Calculated properties

revPBE+D3 gives ordered Si0.5Ge2.5N4 in R-3m (remark: doubtful: it includes the strain energy of another functional's geometry) an energy of mixing from Si3N4 and Ge3N4 in the Fd-3m structure of 3.287 meV/atom. PBE+D3(BJ) predicts that Si3Ge3N8 in R-3m (remark: doubtful: it includes the strain energy of another functional's geometry) has an energy of mixing from Si3N4 and Ge3N4 in the Fd-3m structure of -21.75 meV/atom.